DFT results

Q: What does vdW-DF-cx give for WSSe (P-6m2) (ε_biax = -1% in the (0001) plane)?
A: The hole mass (harmonic mean over directions) is 0.783 m_e, the energy relative to the unstrained cell is 3.242 meV/atom and the mean in-plane stress, positive in tension is -2.875 GPa.

Q: What does PBEsol give for Al3PAs2 (Imm2) (under uniaxial strain of -2% in the [010] direction)?
A: The hole mass (harmonic mean over directions) is 0.276 m_e, the energy relative to the unstrained cell is 3.146 meV/atom and the uniaxial stress, positive in tension is -2.308 GPa.

Task: estimate the SCAN result for CdSc2O4 (Fd-3m) (remark: doubtful).
Answer: hole mass (harmonic mean over directions) 0.937 m_e

Task: estimate the PBEsol result for Ag5Ti2F13 (C2/m) (+0.5% biaxial strain in the (001) plane) (remark: doubtful).
Answer: hole mass (harmonic mean over directions) 4.152 m_e

Q: What does r²SCAN give for demicheleite-(Cl) (BiSCl) (Pnma) (ε_biax = -0.5% in the (001) plane)?
A: The hole mass (harmonic mean over directions) is 0.794 m_e.

Task: estimate the PBE result for Ba2AlTaO6 (P4/mmm) (remark: doubtful).
Answer: hole mass (harmonic mean over directions) 1.514 m_e

Task: estimate the PBE result for fluoroperovskite CsCaF3 (ε_biax = +3% in the (001) plane, all other strains zero) (remark: doubtful).
Answer: hole mass (harmonic mean over directions) 3.889 m_e

Task: estimate the PBE result for pre-perovskite PbTiO3 (I4/m) (ε_biax = -0.75% in the (001) plane).
Answer: hole mass (harmonic mean over directions) 1.228 m_e, energy relative to the unstrained cell 0.618 meV/atom and mean in-plane stress, positive in tension -0.592 GPa

Q: What does PBEsol give for TaVO5 (P21/m)?
A: The hole mass (harmonic mean over directions) is 2.521 m_e.

Task: estimate the LDA result for AlB3N2As2 (Pmm2) (pressure: 4 GPa) (remark: doubtful: the gap is so narrow that the bands may be inverted).
Answer: hole mass (harmonic mean over directions) 0.379 m_e

Q: What does r²SCAN give for B3P2As (I-4m2)?
A: The hole mass (harmonic mean over directions) is 0.251 m_e.

Q: What does GFN1-xTB (tight binding) give for SnSi5C6 (P3m1)?
A: The hole mass (harmonic mean over directions) is 1.193 m_e, the shear modulus (Hill average) is 124.3 GPa, the Young's modulus (Hill average) is 309.1 GPa, the elastic constant C11 is 398.0 GPa and the elastic constant C12 is 129.0 GPa.